Calculated properties

Task: estimate the HSE06 result for Fe5Co [P-3m1, trigonal] (remark: doubtful: it includes the strain energy of another functional's geometry).
Answer: formation enthalpy -0.06 eV atom⁻¹

Task: estimate the MACE-MPA-0 (machine-learned potential) result for MgLaPt2Al2 [P-3m1, trigonal].
Answer: formation enthalpy -0.97 eV atom⁻¹

Task: estimate the PBEsol result for Y3Co2Ni [P4/mmm, tetragonal].
Answer: formation enthalpy -0.19 eV atom⁻¹

Q: What does SevenNet-l3i5 (machine-learned potential) give for Ag5AuIn4Sb4 [P-1]?
A: The formation enthalpy is -0.03 eV atom⁻¹.

Task: estimate the HSE06 result for MoRu3Si2 [P4/mmm, tetragonal] (remark: doubtful: it includes the strain energy of another functional's geometry).
Answer: formation enthalpy -0.60 eV atom⁻¹

Q: What does PET-OMat-S (machine-learned potential) give for Rh4NiSi2 [R-3m, rhombohedral]?
A: The formation enthalpy is -0.58 eV atom⁻¹.

Task: estimate the r²SCAN result for Mg2YAg [F-43m, cubic].
Answer: formation enthalpy -0.19 eV atom⁻¹

Q: What does r2SCAN+D3(BJ) give for Cs3GaAs2 [C2/c] (remark: doubtful: it includes the strain energy of another functional's geometry)?
A: The formation enthalpy is -0.57 eV atom⁻¹.

Q: What does HSE06 give for CuZn3Ga [Cmcm, orthorhombic] (remark: doubtful: it includes the strain energy of another functional's geometry)?
A: The formation enthalpy is -0.03 eV atom⁻¹.

Q: What does HSE06 give for Nb2Pt [I4/mcm, tetragonal] (remark: doubtful: it includes the strain energy of another functional's geometry)?
A: The formation enthalpy is -0.49 eV atom⁻¹.

Q: What does r²SCAN give for MnRu3In4Sn4 [P4, tetragonal] (remark: doubtful: it includes the strain energy of another functional's geometry)?
A: The formation enthalpy is -0.09 eV atom⁻¹.

Q: What does MACE-MPA-0 (machine-learned potential) give for Ga2GeO5 [Pnnm, orthorhombic]?
A: The formation enthalpy is -1.95 eV atom⁻¹.